monoclinic Cd2Zn2TeSe3 [C2], gap: G0W0, wavelength: 589, thickness: 500 | r²SCAN with spin-orbit coupling, by independent particles and with the shift to G0W0's gap | difference in optical absorption threshold between polarizations including spin-orbit interaction: 0.00 eV | maximum theoretical photovoltaic efficiency of a 500 nm thick absorber layer including spin-orbit coupling: 22.3 % | independent-particle electronic dielectric constant ε∞ with SOC: 6.32